[r2SCAN] lanthanum vanadate (LaVO4) (P4/nbm): electron effective mass mn* (density of states) = 1.3 m0, effective density of states in the conduction band at 300 K = 3.8e+19 cm⁻³, gap to the next-higher conduction band = 0.09 eV, effective mass of a hole (m*h) = 2.9 m0, hole density-of-states effective mass = 9.1 m0, 300 K effective density of valence-band states NV = 6.9e+20 cm⁻³
[r2SCAN] Ti3Cu4In (P4/mmm): average net Bader charge per Ti atom = 1.26 e, average net Bader charge per Cu atom = -0.94 e, average net Bader charge per In atom = -0.02 e
[HSE06] MgIn4S7 (P-3m1): theoretical Eg = 1.68 eV
[r2SCAN] ScNi6Si6 (P6/mmm): Vzz(Sc) = -2.21 ×10²¹ V/m², EFG asymmetry parameter η at the Sc site = 0.00, magnitude of CQ(Sc) = 11.7 MHz, highest zero-field quadrupole resonance frequency of the Sc nuclei = 2.52 MHz, Vzz(Ni) = -2.43 ×10²¹ V/m², EFG asymmetry parameter η at the Ni site = 0.39
[HSE06] Ni3Mn(PO4)4 (Pm): theoretical Eg = 0.66 eV
[r²SCAN shifted to the HSE06 gap] KTlRuF6 (I-4m2): real part of the refractive index at 589 nm with the electric field perpendicular to c = 1.67, refractive index nc at 589 nm = 1.70
[r²SCAN+rVV10] Ba2Te3 (I41/amd): average net Bader charge per Ba atom = 1.38 e, average net Bader charge per Te atom = -0.92 e
[r2SCAN] Th2Al7 (Pbam): thorium 6d density of states at the Fermi energy per eV per thorium atom = 0.47, thorium 5f density of states at the Fermi energy per eV per thorium atom = 0.28, aluminum 3p density of states at the Fermi energy per eV per aluminum atom = 0.19